Formula & Symmetry & Theory & Result \\
\hline
orthorhombic CsKHg₂Cd₄Te₇ & Cmm2 & DFT-HSE06 & computed lowest direct bandgap 1.70 eV; computed band-gap energy (incl. SOC) 1.52 eV; D_calc 5.67 g/cm^3; energy relative to competing phases 18 meV atom⁻¹ \\
rhombohedral Cd₂Ge₂Te₃Se & R3m & DD-RSH-CAM with spin-orbit coupling & computed difference between the lowest direct and fundamental band gaps (E_dir − Eg) in DD-RSH-CAM 0.08 eV \\